Q: What does r2SCAN+rVV10//rev-vdW-DF2 give for SiH₃SiHSiH₃/Mo₃Si(110) (Si termination, CO precoverage 3.0 nm⁻²) (lateral cell area: 1.35 nm²) (remark: the same calculation in rev-vdW-DF2 missed its lab check on clean surfaces; an adsorbate has partly split)?
A: The formation energy (reference species: SiH₄(g), H₂(g)) is -2.23 eV and the weakening of adsorption relative to the clean surface (positive if weaker) is -0.01 eV.

Task: estimate the r2SCAN on r2SCAN+rVV10 geometries result for a Hf atom (in C4H12HfN2; bonded to 2 N, and to 3 O of the surface) of the adsorbed product of the step O-H* + O-Hf(NMe2)3* → (O)2Hf(NMe2)2* + HNMe2 (earlier: Hf(NMe2)4 binds at O-H and loses NMe2 as HNMe2) on hydroxylated m-HfO₂(001) at a bridging OH coverage of 7.6 nm⁻² (θ = 0.95 nm⁻²) (remark: the product may have lower forms).
Answer: Bader charge on Hf in the ground state 2.47 e, Bader charge on Hf in the core-hole state, including the charge of the hole 2.55 e and extra electrons in the adsorbate's Bader volumes with the core hole relative to the ground state (overestimate of charge transfer) 0.48

Q: What does rev-vdW-DF2 give for AlH2(dmap) adsorbed on Ni(111) (dmap: 1-dimethylamino-2-propoxide) (remark: this method missed its lab check; some starts fell apart, so it may be short-lived)?
A: The surface binding energy of the adsorbate, E_b (negative if bound) is -2.38 eV and the reaction energy of formation from solid aluminum and the gases CH₄, H₂O, NH₃ and H₂ is 1.35 eV.

Task: estimate the optB88-vdW//rev-vdW-DF2 result for the reaction Ru(CH2CHCHCH2)(PhEt)* → Ru(CH2CHCHCH2)* + PhEt* on Ru(0001) precovered with 0.6 PhEt per nm² (1.59 nm² cell, PhEt: ethylbenzene) (remark: the same calculation in rev-vdW-DF2 missed its lab check on clean surfaces' barriers; a bond is so stretched that an adsorbate may be little more than its pieces; the top lies below the separated reactants or products).
Answer: forward barrier E_a,fwd, referenced to the adsorbed reactant -0.10 eV

Task: estimate the HSE result for interstitial K in InAl3P4 (space group P-43m) (an ordered alloy, with the pure elements as reservoirs) (remark: a lower state may be missing; not checked against measurements).
Answer: defect formation energy E^f for a mid-gap Fermi level 3.16 eV, equilibrium charge state for a mid-gap Fermi level 1 e and defect formation energy ΔH_D,q (q = +1, E_F = E_V) 1.96 eV

Task: estimate the PBEsol on HSE06 geometries result for Zn on Si's site in 3C-SiC (space group F-43m) (3C polytype, charge +1, spin 3/2, about Td symmetry, nucleus: Zn with 4 C at 2.07 Å, part of the defect, 2.07 Å from the atom with the most spin) (remark: the isotropic part lacks core polarization).
Answer: a_iso(⁶⁷Zn) -16.4 MHz and ⁶⁷Zn anisotropic hyperfine constant b (A∥ = a + 2b) 0.00 MHz

Task: estimate the HISS result for the N_{O} defect in HfZrO₄ (hafnium zirconate) (space group Pc, monoclinic) (O position, neighbour shell 2 Hf + 2 Zr averaging 2.19 Å, spin moment 1 μB at q = 0, 0 μB at q = -1, metastable at q = 0) (remark: one charge is never the lowest (negative U); the host also self-traps holes; such barriers missed their lab check, and real ones can be far lower).
Answer: Marcus barrier for hole capture in charge state -1 0.13 eV

Task: estimate the rev-vdW-DF2//r2SCAN+rVV10 result for the etch step (*GeCl)(*Si)2SiCl + H(g) → Si-H-Si, with the radical bridging the two atoms whose bond has parted (H• breaking the Si-Si back bond) on Si0.5Ge0.5(100)-(2×1), with one Cl on each dimer atom (at a site where one Si atom starts bonded to Cl at 2.05, Si at 2.35, Si at 2.36, Ge at 2.47 Å, 1.22 nm² cell) (remark: not checked against measurements; one random arrangement of the alloy).
Answer: initial-state adsorption energy E_ads (negative values indicate binding) -0.06 eV

Q: What does GGA-PBEsol give for Sn randomly substituted for Al in RuAl (ruthenium monoaluminide) (space group Pm3̄m, cubic) (11.8 defects per 100 lattice sites, i.e. 24% of the Al sublattice)?
A: The typical spacing from one tin atom to the closest other tin atom is 3.10 Å, the typical separation of Sn from its nearest Al neighbour is 3.02 Å, the typical separation of Sn from its nearest Ru neighbour is 2.62 Å, the typical spacing from one aluminum atom to the closest other aluminum atom is 2.97 Å, the typical separation of Al from its nearest Ru neighbour is 2.57 Å and the typical spacing from one ruthenium atom to the closest other ruthenium atom is 2.97 Å.

Task: estimate the ωB97M-V/C-PCM//B3LYP-D4 result for the aqueous oxidation of the Si-Ge bond of SiH2(OH)-GeH3 (a cluster model of SiGe) by H2O2 with F⁻ (3 further explicit waters, etchant at 1 mol/L, its parts already together, multistep oxidation) (remark: this method missed its lab check; the change with temperature is unreliable; ωB97M-V's barriers for Ge and SiGe are far above those from measured etch rates).
Answer: common logarithm of the transition-state theory (TST) rate per bond per second with 1 molar pre-associated etchant at 80 °C 2.7

Q: What does B2GP-PLYP-D3(BJ)//ωB97X-D3(BJ) give for the gas-phase ion-pair formation e⁻ + Ti(NMe2)2(OH) → Ti(NMe2)(OH)⁻ + NMe2⁺ (rearranged) + e⁻ (remark: not checked against measurements; spin-contaminated)?
A: The 0 K thermochemical threshold energy is 9.11 eV.

Q: What does PBEsol on HSE06 geometries give for the Pt_{Mg} defect in rocksalt magnesium monoxide (charge 0, spin 1, about Oh symmetry, nucleus: Mg with 6 O at 2.10 to 2.12 Å, 2.99 Å from the atom with the most spin, mean of 12 alike)?
A: The C_Q(²⁵Mg) is 1.59 MHz and the net spin within the atom's Voronoi cell is -0.002 electrons.

Task: estimate the r²SCAN result for O vacancy with added Cl near the amorphous Al₂O₃/amorphous SiO₂ interface (in the amorphous Al₂O₃, 0.6 Å away from interface 1) (remark: one site in one model; not checked against measurements).
Answer: Cl binding energy at fixed charge state q = +1 (free-atom reference, positive = bound) 4.30 eV and energy released on binding a free Cl atom, with the Fermi level at mid-gap of amorphous Al₂O₃ 3.38 eV

Task: estimate the HSE result for Zn_{Al}–Ge_{Al} in alpha-aluminum(III) oxide (charge -1, spin 1/2, about C3 symmetry, nucleus: O with 4 Al at 1.83 to 2.00 Å, 4.24 Å from the atom with the most spin, mean of 3 alike) (remark: this charge is never the stable one).
Answer: smallest-magnitude principal value of the ¹⁷O hyperfine tensor -5.41 MHz, ¹⁷O HFC principal value A_ii (second largest in magnitude) -5.47 MHz, ¹⁷O HFC principal value A_ii (greatest in magnitude) -7.79 MHz and core-polarisation term of the isotropic ¹⁷O HFCC 0.44 MHz

Task: estimate the HSE result for the Nb_{Zn} defect in zincblende zinc monoselenide (space group F4̄3m, cubic) (using elemental reference phases for the atomic chemical potentials) (remark: a hybrid suits this metal reservoir poorly; not checked against measurements).
Answer: defect formation energy E^f for a mid-gap Fermi level 1.49 eV, equilibrium charge state for a mid-gap Fermi level 1 e, defect formation energy ΔH_D,q (q = +3, E_F = E_V) -0.15 eV, defect formation energy ΔH_D,q (q = +2, E_F = E_V) -0.12 eV, defect formation energy ΔH_D,q (q = +1, E_F = E_V) 0.28 eV and defect formation energy ΔH_D,q (q = 0, E_F = E_V) 2.48 eV

Task: estimate the GGA-PBEsol result for interstitial C at the coincidence interface of C54 TiSi2(001) with N-terminated TiN(111) (one solute atom per 1.38 nm², matched at 7:19 surface cells, rotated by 4.2°, TiN strained by -3.1% and -3.6%, with a the shortest axis and c the longest) (remark: the same calculation in r2SCAN missed its lab check; an idealized interface, with no sites tried inside the TiN; may depend strongly on the coverage; the conductor would break within itself first; the fracture surfaces are metastable).
Answer: Rice-Wang change in cleavage work per impurity atom (negative when embrittling), impurity left on the TiN side of the cleaved interface -1.41 eV